NF$_3$ adsorbed on hydroxylated hexagonal La$_2$O$_3$(0001) with 10.0 OH per nm², adsorbed as the whole molecule, 0.83 per square nanometre; RPBE-D3//r2SCAN+rVV10 (remark: not checked against measurements; one of several forms of this termination; the surface is metastable, as it has a lower form; at best metastable, as a reacted form is lower in r2SCAN+rVV10); adsorption energy (negative if bound): -0.12 eV
isolated neutral Cs–Hf atom pair, collision: head-on, energy: CM frame, electronic state: lowest found; scalar-relativistic ωB97M-V (remark: not checked against measurements); distance of closest approach (at 300 eV): 1.009 Å; distance of closest approach (at 1000 eV): 0.749 Å; distance of closest approach (at 3000 eV): 0.552 Å
silicon, Al interstitial defect (Al$_{\mathrm{i}}$), charge +2, spin 1/2, about Td symmetry, nucleus: Si with 4 Si at 2.35 to 2.36 Å, 9.73 Å from the atom with the most spin, mean of 12 alike; DD-PBE0 on HSE06 geometries; net spin on the atom (in its Voronoi cell): 0.004 electrons
amorphous gallium zinc oxide with an atomic Ga:Zn ratio of 5:1, O atom (bonded to 2 Ga and 1 Zn at 1.82 to 2.12 Å), defect-free quenched configuration #1; HSE06 on r2SCAN geometries (remark: such values missed their lab check; a learned potential made the glass); quadrupole coupling C_Q of ¹⁷O: 5.47 MHz
bcc Mo symmetric tilt Σ9 (114)/[1$\bar{1}$0] GB with Ge solute, 1 solute atom per 0.84 nm²; DFT-PBEsol (remark: only its sign in r2SCAN was checked against measurements); Rice-Wang change in the work of separation per solute atom (negative if embrittling) (solute left where the cleavage finds it): -1.14 eV
Ni-for-Si substitution at the (110) twin boundary of MnP-structure NiSi, 1.47 solutes per nm² of boundary; DFT-r2SCAN (remark: not checked against measurements); segregation energy from the same sort of site in bulk NiSi (negative if bound) (most stable site): -1.03 eV
trivalent Si center back-bonded to two Si atoms and one O atom near the interface of Si(001)/SiO$_2$/HfO$_2$, 0.6 Å into the Si from interface 1, the upper (001) face of Si against SiO2, total charge 0, reaction: Si-H + H2O → Si-OH + H2; RPBE (remark: one path at one site in one model; the products have a lower arrangement; not checked against measurements); reverse barrier: 1.23 eV; reaction energy (final less initial state): 1.87 eV
the gas-phase dissociative electron attachment e⁻ + Nb(NtBu)F → NbF + NtBu⁻; B2GP-PLYP-D3(BJ)//ωB97X-D3(BJ) (remark: not checked against measurements); thermochemical threshold energy at 0 K: 5.49 eV